Calculated properties

Within r2SCAN+rVV10, the (101) surface of TiNiSi-type LaPtSn in Pnma, orthorhombic is found to have a work function of 2.88 eV.
Within r2SCAN with the RPA's correction, a neutral platinum monovacancy (V_Pt) in Pt5AgSi in P4/mmm, tetragonal is found to have an energy of a vacancy of Pt with the RPA's correction of 0.86 eV.
PbCu2SiS4 in P3221, trigonal was studied in r2SCAN, where its density-of-states mass of the electrons equals 3.24 mₑ, its density-of-states mass of the holes equals 1.26 mₑ, its electrons' least distance to the next band, among the states near their edge equals 0.00 eV, its electron mass in the lightest direction equals 0.58 mₑ, its electron mass in the heaviest direction equals 1.47 mₑ and its distance from the electrons' edge to the other spin's equals 0.00 eV.
Bi3GaO6 in Cmc21 was studied in r2SCAN, where its volume equals 15.4 Å³/atom.
Ce3Mn4Ge4 in Immm, orthorhombic was studied in r2SCAN, where its energy of formation equals -0.60 eV/atom.
A neutral oxygen monovacancy (V_O) in ilmenite cadmium metastannate (O-rich regime) was studied in HSE06, where its defect formation energy equals 3.84 eV.
Na5Y4Si4O16F in I-4, tetragonal was studied in HSE06, where its computed least direct gap equals 6.74 eV and its computed band gap with spin-orbit coupling equals 6.70 eV.
The (105) surface of Zr2Ag3 in P4/nmm, tetragonal was studied in r2SCAN+rVV10, where its surface energy equals 1.81 J/m2.